[r²SCAN + dilute-defect thermodynamics] MoSi2 (I4/mmm, #139), 0.2 at.% Si-rich (remark: this method missed its lab check on diffusion in compounds; a lower path may exist; uses lower magnetic states in which it wasn't relaxed; may not be converged with the cell's size): effective activation energy at 300 °C of diffusion by the Mo vacancy, formation plus migration (along c) = 7.55 eV, effective activation energy at 300 °C of diffusion by the Mo antisite-vacancy pair, formation plus migration (along c) = 13.72 eV, effective activation energy at 300 °C of diffusion by the divacancy, formation plus migration (along c) = 7.71 eV